Calculated properties

According to r2SCAN, Mg2NSc2 (space group P-3m1) has a calculated band gap E_g of 0.00 eV.

According to r2SCAN, In4Si (space group P-3) has an average volume per atom of 25.0 Å^3/atom.

At the r²SCAN+rVV10 level, the (123) surface of Ag2GeHgTe4 (space group I-4) (remark: may be polar) shows a surface energy γ of 0.43 J m-2.

At the r²SCAN+rVV10 level, Bi2O6Pt (space group Pca21) shows a formation energy per atom of -0.94 eV atom⁻¹.